Computed values

- Fe7TiZr [Cm]: GGA-PBEsol mean Ti-site bond distance (CN = 16) 2.839 angstrom